r2SCAN meta-GGA run on Se_P-doped InAlP2 (P-4m2) at 3.12% site fraction, 6.8×10²⁰ Se/cm³, long-range-ordered alloy, regularly spaced neutral dopants, constrained to the pristine r2SCAN cell, no SO coupling (remark: not checked against measurements; the sampled k-points may miss some valleys) finished: Fermi level above the conduction band edge = 0.256 eV
r2SCAN meta-GGA run on R3m InGaZnO4 with Sn substituted for 4% of the Zn atoms (4.9×10²⁰ cm⁻³), crystal with separate Ga and Zn layers, neutral dopants in a periodic supercell, undoped r2SCAN lattice parameters, without SOC (remark: not checked against measurements) finished: Fermi level above the conduction band edge = 1.081 eV
r2SCAN on r2SCAN+rVV10 geometries run on γ-InSe (R3m) doped with Br on 3.12% of the Se sites (5.3×10²⁰ cm⁻³), bulk layered solid, neutral supercell doping, In-bonded site (3 neighbors) in the +z half of its layer, frozen undoped r2SCAN+rVV10 lattice, site point group 3m, scalar-relativistic (no SOC) (remark: not checked against measurements; another form is close in energy, and other methods may prefer it) finished: Fermi level above the conduction band edge (undoped host with as many electrons in rigid bands) = 0.771 eV, density of states at the Fermi level (undoped host with as many electrons in rigid bands) = 4.9e+21 per eV per cm³
TASK on r2SCAN+rVV10 geometries run on HfS2 (P-3m1) with 2.08% of the S sites occupied by Br (6.2×10²⁰ cm⁻³), bulk layered compound, periodic impurities in the neutral charge state, lattice vectors from r2SCAN+rVV10 before doping, SOC off (remark: not checked against measurements) finished: Fermi level above the conduction band edge (undoped host with as many electrons in rigid bands) = 0.112 eV, density of states at the Fermi level (undoped host with as many electrons in rigid bands) = 9.5e+21 per eV per cm³
r2SCAN meta-GGA run on cubic SrTiO3 (Pm-3m) containing 2.1×10²¹ cm⁻³ substitutional H on O sites (4.17% site fraction), regularly spaced neutral dopants, constrained to the pristine r2SCAN cell, no SO coupling (remark: not checked against measurements) finished: Fermi level above the conduction band edge (undoped host with as many electrons in rigid bands) = 0.220 eV, density of states at the Fermi level (undoped host with as many electrons in rigid bands) = 1.6e+22 per eV per cm³
LAK on r2SCAN geometries run on BP (F-43m) with Si on 3.12% of the B sites (1.3×10²¹ cm⁻³), periodic array of neutral dopants, at the undoped r2SCAN lattice, no spin-orbit coupling (remark: not checked against measurements) finished: Fermi level above the conduction band edge = 0.290 eV
TASK on r2SCAN geometries run on rutile GeO2 (P42/mnm) with Cl on 2.08% of the O sites (1.5×10²¹ cm⁻³), periodic array of neutral dopants, at the undoped r2SCAN lattice, no spin-orbit coupling (remark: not checked against measurements) finished: Fermi level above the conduction band edge (undoped host with as many electrons in jellium) = 1.218 eV
HSE06 on r2SCAN geometries run on scandium-doped R3m InGaZnO4 with a dopant concentration of 1.4×10²¹ cm⁻³ (11.1% of the zinc sites), crystal with separate Ga and Zn layers, neutral dopants in a periodic supercell, undoped r2SCAN lattice parameters, without SOC (remark: not checked against measurements) finished: Fermi level above the conduction band edge (undoped host with as many electrons in jellium) = 1.374 eV
TASK on r2SCAN geometries run on rutile GeO2 (P42/mnm) with Sb on 6.25% of the Ge sites (2.2×10²¹ cm⁻³), periodic array of neutral dopants, at the undoped r2SCAN lattice, no spin-orbit coupling (remark: not checked against measurements) finished: Fermi level above the conduction band edge = 1.382 eV
r2SCAN meta-GGA run on cubic ZnS (F-43m) containing 1.6×10²¹ cm⁻³ substitutional I on S sites (6.25% site fraction), regularly spaced neutral dopants, constrained to the pristine r2SCAN cell, no SO coupling (remark: not checked against measurements; the sampled k-points may miss some valleys) finished: Fermi level above the conduction band edge (undoped host with as many electrons in jellium) = 1.183 eV
TASK on r2SCAN geometries run on Te-site-doped CdTe (F-43m) with 9.0×10²⁰ Br atoms per cm³ (6.25% of that sublattice), periodic dopant array, charge state q = 0, cell fixed to the undoped r2SCAN+rVV10 lattice, no SOC (remark: not checked against measurements; the Fermi level is uncertain; the sampled k-points may miss some valleys) finished: Fermi level above the conduction band edge = 1.025 eV
HSE06 on r2SCAN+rVV10 geometries run on γ-InSe (R3m) with Si on 6.25% of the In sites (1.1×10²¹ cm⁻³), bulk layered crystal, periodic array of neutral dopants, site beside 3 Se and 1 In (in its layer's upper half, along z), at the undoped r2SCAN+rVV10 lattice, site symmetry 3m, no spin-orbit coupling (remark: not checked against measurements; another form is close in energy, and other methods may prefer it) finished: Fermi level above the conduction band edge (undoped host with as many electrons in rigid bands) = 0.893 eV, density of states at the Fermi level (undoped host with as many electrons in rigid bands) = 7.6e+21 per eV per cm³
r2SCAN meta-GGA run on As-site-doped AlAs (F-43m) with 6.8×10²⁰ Se atoms per cm³ (3.12% of that sublattice), regularly spaced neutral dopants, constrained to the pristine r2SCAN cell, no SO coupling (remark: not checked against measurements) finished: Fermi level above the conduction band edge (undoped host with as many electrons in rigid bands) = 0.328 eV, density of states at the Fermi level (undoped host with as many electrons in rigid bands) = 3.6e+21 per eV per cm³
HSE06 on r2SCAN geometries run on Sb-site-doped AlSb (F-43m) with 5.4×10²⁰ Te atoms per cm³ (3.12% of that sublattice), periodic dopant array, charge state q = 0, cell fixed to the undoped r2SCAN+rVV10 lattice, no SOC (remark: not checked against measurements; the sampled k-points may miss some valleys) finished: Fermi level above the conduction band edge (undoped host with as many electrons in jellium) = 0.188 eV
TASK on r2SCAN geometries run on Te-site-doped CdTe (F-43m) with 2.3×10²⁰ I atoms per cm³ (1.56% of that sublattice), periodic dopant array, charge state q = 0, cell fixed to the undoped r2SCAN+rVV10 lattice, no SOC (remark: not checked against measurements) finished: Fermi level above the conduction band edge (undoped host with as many electrons in jellium) = 0.665 eV
HSE06 on r2SCAN geometries run on α-Ga2O3 (R-3c) with F/(F+O) = 4.17% (2.6×10²¹ cm⁻³), regularly spaced neutral dopants, constrained to the pristine r2SCAN cell, no SO coupling (remark: not checked against measurements) finished: Fermi level above the conduction band edge (undoped host with as many electrons in rigid bands) = 1.841 eV, density of states at the Fermi level (undoped host with as many electrons in rigid bands) = 2.9e+21 per eV per cm³
r2SCAN meta-GGA run on cubic ZnS (F-43m) containing 1.6×10²¹ cm⁻³ substitutional Al on Zn sites (6.25% site fraction), regularly spaced neutral dopants, constrained to the pristine r2SCAN cell, no SO coupling (remark: not checked against measurements; the Fermi level is uncertain; the sampled k-points may miss some valleys) finished: Fermi level above the conduction band edge = 1.159 eV
LAK on r2SCAN geometries run on InGaZnO4 (R3m) with Ti on 25% of the Zn sites (3.1×10²¹ cm⁻³), crystal with Ga and Zn in separate layers, periodic array of neutral dopants, at the undoped r2SCAN lattice, site symmetry m, no spin-orbit coupling (remark: not checked against measurements; another form is close in energy, and other methods may prefer it) finished: Fermi level above the conduction band edge (undoped host with as many electrons in rigid bands) = 1.952 eV, density of states at the Fermi level (undoped host with as many electrons in rigid bands) = 3.4e+21 per eV per cm³
HSE06 on r2SCAN geometries run on MgZnO2 in space group Pmc2₁ doped to 2.6×10²¹ cm⁻³ with Ce on the Zn sublattice (12.5% of sites), long-range-ordered alloy, regularly spaced neutral dopants, constrained to the pristine r2SCAN cell, no SO coupling (remark: not checked against measurements) finished: Fermi level above the conduction band edge (undoped host with as many electrons in jellium) = 1.692 eV
HSE06 on r2SCAN geometries run on crystalline ZnSe (F-43m) containing 6.25 Br_Se impurities per hundred Se sites (1.4×10²¹ cm⁻³), regularly spaced neutral dopants, constrained to the pristine r2SCAN cell, no SO coupling (remark: not checked against measurements; the sampled k-points may miss some valleys) finished: Fermi level above the conduction band edge (undoped host with as many electrons in jellium) = 1.482 eV
LAK on r2SCAN geometries run on InGaZnO4 (R3m) with Te on 11.1% of the In sites (1.4×10²¹ cm⁻³), crystal with Ga and Zn in separate layers, periodic array of neutral dopants, at the undoped r2SCAN lattice, site symmetry m, no spin-orbit coupling (remark: not checked against measurements; another form is close in energy, and other methods may prefer it) finished: Fermi level above the conduction band edge = 0.999 eV
HSE06 on r2SCAN geometries run on crystalline InAlP2 (P-4m2) with 6.8×10²⁰ cm⁻³ of Si impurities at 6.25% Al-site occupancy, long-range-ordered alloy, regularly spaced neutral dopants, constrained to the pristine r2SCAN cell, no SO coupling (remark: not checked against measurements; the sampled k-points may miss some valleys) finished: Fermi level above the conduction band edge (undoped host with as many electrons in jellium) = 0.309 eV
TASK on r2SCAN geometries run on anatase TiO2 (I41/amd) doped with Cl on 1.56% of the O sites (9.1×10²⁰ cm⁻³), neutral dopants repeated periodically, r2SCAN lattice constants of the undoped host, site symmetry m (C_s), SOC neglected (remark: not checked against measurements; another form is close in energy, and other methods may prefer it) finished: Fermi level above the conduction band edge (undoped host with as many electrons in rigid bands) = 0.302 eV, density of states at the Fermi level (undoped host with as many electrons in rigid bands) = 5.5e+21 per eV per cm³
TASK on r2SCAN geometries run on V-substituted ZnO (P63mc, Zn-site dopant fraction 1.39%, dopant density 5.9×10²⁰ cm⁻³), regularly spaced neutral dopants, constrained to the pristine r2SCAN cell, no SO coupling (remark: not checked against measurements) finished: Fermi level above the conduction band edge = 0.769 eV